Task: estimate the HSE06 result for an As vacancy near the Al2O3/In-terminated InAs(001) interface (8.2 Å into the InAs from interface 2, the lower cation-terminated (001) face of InAs against Al2O3, at a site bonded to 4 In) (remark: one site in one model; one charge is only metastable; this method missed its lab check).
Answer: ε_vert(+3→+2) − E_VBM(InAs) 0.76 eV, E_rel (q: +3 → +2, after the vertical transition) 0.47 eV, ε_vert(+2→+3) − E_VBM(InAs) -0.39 eV, E_rel (q: +2 → +3, after the vertical transition) 0.68 eV and configuration coordinate displacement ΔQ for the +3/+2 transition 8.7 amu^½ Å